DFT results

GGA-PBE gives the strontium zirconium gallium antimonide SrZrGaSb (space group Amm2) (-2% uniaxial strain along [100]) (remark: doubtful) a strain-induced change in total energy of 1.761 meV per atom.

MEAM (force field) predicts that rock-salt TiN (space group Fm-3m) (+2% biaxial strain in the (110) plane, other dimensions held) has a strain-induced change in total energy of 17.36 meV per atom and a ⟨σ_∥⟩ (tension positive) of 13.87 GPa.